1. a parallel bilayer of WS2 on MoS2 midway between AbA BcB and AbA CaC stacking, sites lettered from the bottom, anions in capitals, strained to a common lattice, in an applied vertical field D/ε0, positive upward, atoms held fixed: rev-vdW-DF2 (remark: not checked against measurements) ΔE relative to AbA BcB stacking at 2 V/nm 14.71 meV per unit cell
2. a 4-atom Au cluster on Cu(111), lowest form found, unreacted with the surface: RPBE (remark: the same calculation in r2SCAN+rVV10 missed its lab check; a larger cell may hold a lower, longer shape) E_b/n relative to isolated adatoms (positive = attractive) 0.01 eV, energy required to detach a single atom from the cluster onto the bare surface as an isolated adatom -0.06 eV, formation energy per atom relative to the bulk metal 0.00 eV, per-atom atomization energy of the supported cluster, to free atoms and the bare surface 2.46 eV, energy to split into supported clusters of 2 and 2 atoms 0.13 eV
3. isolated Nb⁰–Nb⁰ atom pair, lowest electronic state found, classical scattering by the repulsive part of the potential, by centre-of-mass energy: scalar-relativistic r2SCAN (remark: not checked against measurements) momentum-transport cross section for collisions at 100 eV 4.43 Å², momentum-transport cross section for collisions at 300 eV 2.99 Å², momentum-transport cross section for collisions at 1000 eV 1.71 Å², momentum-transport cross section for collisions at 3000 eV 0.892 Å²
4. InGaZnO4 (amorphous, 6.9 surface OH per nm²), N atom (bonded to 2 C and Si, and to Ga of the surface) of intact adsorbed SiH3(NMe2), coverage 0.86 per nm²: r2SCAN+rVV10 (remark: one small patch, and a learned potential made the glass; the surface is metastable, as it has a lower form; partly dissociated, with a bond stretched by over 18%) N–C bond length 1.47 Å, N–Si bond length 2.07 Å, length of the N-Ga bond to the substrate 1.95 Å, z − z(top heavy atom of the adsorbate-free surface) 0.8 Å
5. anatase TiO2 (I41/amd), Mg on Ti's site, with the pure elements as reservoirs: rev-vdW-DF2 with HSE06 band edges (remark: not checked against measurements) formation energy with the Fermi level at midgap 4.11 eV, equilibrium charge state for a mid-gap Fermi level -2 e
6. single Ir adatom at a B-type step on Ir(111) with In in every other edge site: DFT-PBEsol (remark: the adatom is metastable, as it's lower once it enters or rearranges the surface; the added element's arrangement is assumed) energy change on moving from the terrace to the foot of the step -1.177 eV
7. a-HfO2 with an OH site density of 6.7 sites/nm², reaction O-[C4H12NSi]* + HfCp2Cl2 → O-Hf(C5H5)2Cl* + [C4H12NSi]Cl (HfCp2Cl2 = dichlorobis(cyclopentadienyl)hafnium) at a full inhibitor layer of bis(dimethylamino)dimethylsilane (bound by SiMe2(NMe2)2 + H* → SiC4H12N* + C2H7N; 1.7 per nm²), less one molecule per cell,, 1.19 nm² cell, gas at 10 Pa: transition-state theory on optB88-vdW//r2SCAN+rVV10 (remark: not checked against measurements; an unconfirmed saddle; one patch of a glass that a learned potential made; with estimated vibrations) log10 k_fwd (k_fwd in s⁻¹, adsorbed reactant) at 250 °C -11.0
8. a-Al2O3-coated a-InGa3Zn2O8, O atom (bonded to 3 Al at 1.77 to 1.87 Å; 2.4 Å from the defect's centre; 5.3 Å into the amorphous Al2O3 from the interface) at an O vacancy (charge 0; 5.2 Å into the amorphous Al2O3 from the interface) in a stack: r2SCAN ΔSCF on HSE06 geometries (remark: atoms' shifts narrowly missed their lab check; one small model of the interface) O 1s chemical shift relative to the same atom in the absence of the defect -0.04 eV
9. diamond cubic Si (Fd-3m), Ta interstitial, charge +1, spin 1, about C3v symmetry, nucleus: Si with 4 Si at 2.35 to 2.44 Å and 1 Ta at 2.75 Å, 2.75 Å from the atom with the most spin, mean of 3 alike: PBEsol on HSE06 geometries (remark: the ground state is unsure; sensitive to the k-mesh; the isotropic part lacks core polarization) ²⁹Si isotropic hf coupling (A_xx + A_yy + A_zz)/3 -3.20 MHz, A_dip(²⁹Si) (A∥ = A_iso + 2A_dip) -5.25 MHz
10. the gas-phase dissociative ionization e⁻ + WCl5(NHMe2) → WCl5 + HNMe2⁺ + 2 e⁻: r2SCAN-D4//ωB97X-D3(BJ) (remark: not checked against measurements) reaction threshold energy from thermochemistry at 0 K 9.23 eV
11. the reaction CCCC* → 2 C2* on Al/Rh-terminated RhAl(110): RPBE//rev-vdW-DF2 reaction barrier measured from the adsorbed reactant 1.33 eV
12. interstitial H near Si3N4-covered polar faces of GaN, 0.0 Å into the amorphous Si3N4 from interface 2, the N face, (000-1), of GaN against Si3N4, bonded to 1 N at charge +1, bonded to 1 N at charge -1: HISS (remark: one site in one model; the defect moves or rebonds away from this site; the H stays a proton, with its electrons on the stack's own atoms; the same calculation in HSE06 missed its lab check) E(+1/-1) − E_V, with E_V of GaN 2.35 eV
13. co-substituted layered hexagonal AlN (no buckling allowed) with Ca at a cation fraction of 4.17% and O at an anion fraction of 4.17%, stress-free, one quasi-random Al46Ca2N46O2 cell: DFT (LDA) (remark: not checked against measurements) a lattice parameter 3.296 Å, lattice parameter c 4.152 Å
14. Ti segregant at the Ta-terminated Cu(111)/WC-type TaN(0001) coincidence interface, one solute atom per 0.66 nm², matched at 4:3 surface cells, rotated by 30°, TaN strained by -0.6% and -0.6%: DFT-PBEsol (remark: not checked against measurements; an idealized interface, with no sites tried inside the TaN) segregation energy at the most stable site, relative to a substitutional site in bulk Cu (negative = favorable segregation) -0.25 eV
15. AlN (wurtzite), Er content 41.7% of cation sites, stress-free, one quasi-random Al28Er20N48 cell: r2SCAN+rVV10 average Bader charge of Al 2.48 e, average Bader charge of Er 1.89 e, average Bader charge of N -2.23 e
16. gaseous CoH2Cl, name: chlorodihydridocobalt: ωB97M-V//ωB97X-D3(BJ) (remark: not checked against measurements; the double hybrid and the other functionals disagree; a ground state's spin is unsure; a species has a lower, rearranged form; spin-contaminated) IE_v 9.60 eV
17. surface reaction TiBr2(ads) + H(ads) → TiBr(ads) + HBr(ads) on Si-terminated TiSi(210) (lattice parameters b < c < a): harmonic transition-state theory on optB88-vdW//rev-vdW-DF2 (remark: the same calculation in rev-vdW-DF2 missed its lab check on barriers; the saddle is mainly another motion than the bond's breaking) common logarithm of the rate constant of the forward reaction in s⁻¹ per site, at 200 °C and unit coverages -12.8, common logarithm of the rate constant of the forward reaction in s⁻¹ per site, at 300 °C and unit coverages -8.0, common logarithm of the rate constant of the forward reaction in s⁻¹ per site, at 400 °C and unit coverages -4.6, log₁₀(k_−1/s⁻¹), reverse step, per site with θ = 1 for each reacting adsorbate, T = 300 °C 11.3
18. Sb-doped Pbcn HfO2 (18.8 cat.% Sb) with compensating O vacancies on 4.69% of O sites, stress-free, one quasi-random Hf26Sb6O61 cell: HSE06 on r2SCAN+rVV10 geometries (remark: not checked against measurements) ΔE relative to the polar Pca2_1 phase 2.4 meV per formula unit
19. 4H-SiC (P63mc), S on C's site, 4H polytype, hexagonal (h) C site, charge +2, no free-carrier scattering, 1e20 defects/cm³, 300 K, relaxation-time approximation: PBEsol (partly with r2SCAN force constants) + T-matrix and Boltzmann transport (remark: the same calculation in r2SCAN missed its lab check on dopants that give free carriers; the defect's scattering is probably a little low) cut-off frequency below which phonon modes account for 50% of the lattice heat conduction 3.7 THz, phonon MFP at 50% thermal conductivity accumulation 1000 nm
20. Si2N2O (Cmc21), substitutional Ge on the Si site, charge -1, spin 1/2, about C1 symmetry, nucleus: Si with 1 O at 1.61 Å and 3 N at 1.73 to 1.75 Å, 2.99 Å from the atom with the most spin: hybrid DFT (HSE06) (remark: this charge is never the stable one) Voronoi atomic spin population ρ 0.004 electrons, atomic s spin population ρ_s (PAW sphere) -0.001 electrons, PAW-sphere p spin population of the atom -0.001 electrons
21. perovskite compound SrTiO3, (001) film clamped to the lattice of SrRuO3, space group Cc, pseudocubic axes a ≤ b, single domain at 0 K and fixed strain: r2SCAN+rVV10 with PBEsol's Born charges and ε∞ (remark: this method missed its lab check; a very soft mode makes the permittivity uncertain normal to the film; functionals disagree over twofold along one direction; functionals disagree on how polar it is; the cell is polar, so this may be a frozen ferroelectric's response; its symmetry isn't settled; omits the quantum motion that keeps real SrTiO3 non-polar) lower bound on the mean static permittivity 320, out-of-plane static dielectric constant 740, lower bound on the static permittivity along a 230, lower bound on the static permittivity along b 210, static relative permittivity along the c axis 740
22. amorphous InGaZnO_x (In/Ga/Zn molar ratio 10/1/1), O atom (bonded to 4 In at 2.12 to 2.52 Å), defect-free, quenched sample 4: r2SCAN with semicore states (remark: such values missed their lab check; a learned potential made the glass) C_Q (e²qQ/h) of ¹⁷O 1.21 MHz
23. oxygen vacancy (V_O) in the vicinity of the SiO2/Si(111) interface, 3.8 Å into the amorphous SiO2 from interface 2, at a site bonded to 2 Si: hybrid DFT (HSE06) (remark: one site in one model; a metastable level; this method missed its lab check; includes rebonding) ΔQ between the relaxed geometries of charge states +2 and +1 9.3 amu^½ Å
24. gaseous ScH2(OH), name: dihydrido(hydroxo)scandium: r2SCAN-D4//ωB97X-D3(BJ) (remark: not checked against measurements) IE_v 9.17 eV, adiabatic ionization energy (AIE) including structural rearrangement of the cation 7.02 eV, vertical electron affinity (VEA) 0.53 eV, EA_adiab 0.76 eV, vertical detachment energy of the anion 0.96 eV